DFT results

In<sub>Al</sub> in cubic V<sub>6</sub>AlSn (Pm-3) (sublattice concentration 1/4) was studied in HSE06, where its substitution energy equals 0.4 eV.
P substituting for O (3-fold site) in YSeO3F (P21/c) (1 in 12) was studied in LDA (remark: doubtful: it includes the strain energy of another functional's geometry), where its substitution energy equals 6.2 eV.